Calculated properties

RuAsTe (space group #14) by r²SCAN => D_calc 8.45 g/cm^3, energy relative to competing phases 135 meV per atom, cohesive energy per atom 4.15 eV per atom; vs observed: density = 8.58 g/cm³ (arsenopyrite type, 298 K, X-ray density)
SiSe (space group Cmc21), scheme: MBD, parts: layers by HSE06+MBD (on r2SCAN+rVV10's structures) => interlayer binding energy at the HSE06+MBD level 11.7 meV/Å²
InMg2 (space group #189) by r²SCAN => magnetization M 0.00 Bohr magnetons per atom
SrSi7P10 (space group P1) by DD-r2SCANH with spin-orbit coupling => DD-r²SCANH direct–fundamental gap difference Eg,dir − Eg 0.12 eV
pentatitanium trisilicide (space group #193), (10-11)-oriented surface by r²SCAN => work function 3.55 eV; vs observed: Ti5Si3 (P63/mcm): work function = 3.71 eV
RbOH (space group Cmc21) by HSE06 => calculated band gap Eg 5.32 eV
AlMnHf (space group #63) by r²SCAN => D_calc 8.66 g/cm^3, energy relative to competing phases -19 meV per atom, cohesive energy per atom 4.80 eV per atom, DOS(EF) 0.58 per eV per atom
Ti3MnSe6 (space group #148), (0001)-oriented surface by r²SCAN => work function 4.01 eV
IrCo8 (space group #139) by PBEsol+DMFT at 600 K with a fixed double counting, paramagnetic => gap in the paramagnetic DMFT spectral function 0.0 eV, mass enhancement m*/m from DFT+DMFT 2.06, γ per formula unit (DMFT) 98.6 mJ/(mol K²), max. local √⟨m_z²⟩ (DMFT) 1.62 μ_B, maximum single-axis long-lived local moment of the paramagnetic phase from DMFT 0.70 μ_B
copper(II) sulfide (space group #216) by r2SCAN+rVV10 => magnetization M 0.00 Bohr magnetons per atom
Al4GaSb5 (space group #44) by r²SCAN => magnetization M 0.00 Bohr magnetons per atom
B10F12 (space group #88), (107)-oriented surface by r2SCAN+rVV10 => surface energy 0.16 J/m2
V3C (space group C2221) by r²SCAN => enthalpy of formation -0.35 eV per atom
MnCo3Ga4 (space group I4/mmm) by r²SCAN => magnetization M 0.00 Bohr magnetons per atom
Be2ZnTe3 (space group #44) by HSE06+D3 => magnetization M 0.00 Bohr magnetons per atom
InSbSe2 (space group R-3m) by r2SCAN+rVV10 => D_calc 6.15 g/cm^3, energy relative to competing phases 162 meV per atom, cohesive energy per atom 3.04 eV per atom, DOS(EF) 0.04 per eV per atom